At the PBEsol level, Ni3In [Pm-3m] (-1.2% uniaxial strain along [001]) shows a min. optical phonon freq. at Γ (imag. as negative) of 132.6 cm⁻¹. At the optB88-vdW level, MoSi2-type AlAu2 [I4/mmm] shows a min. optical phonon freq. at Γ (imag. as negative) of 78.11 cm⁻¹. At the r²SCAN level, lonsdaleite silicon (uniaxially strained by +0.5% along [0001]) shows a mean strain normal to the load axis of -0.068 %. At the r²SCAN level, Ga2SbAs [Cm] shows a volume per atom of 26 Å3/atom. According to WC, β-beryllium oxide has an energy difference ΔE with respect to the zincblende phase of 13.61 meV/atom. At the PBEsol level, tetragonal Br1 O4 Sb2 Sm1 [P4/mmm] shows a min. optical phonon freq. at Γ (imag. as negative) of 67.88 cm⁻¹. According to SCAN0, tetragonal Be1 Cd1 Ge1 S4 [I-4] has a volume per atom of 21 Å3/atom. According to PBEsol, tetragonal Mg1 Ni2 P2 [I4/mmm] has a formation energy from the elements of -0.6 eV atom⁻¹.